DFT results

Pd2ZrIn [Fm-3m] by PET-OMATPES (a learned potential that was trained on r2SCAN), at its own relaxed structure and not DFT's → mean atomic volume 17.9 Å³/atom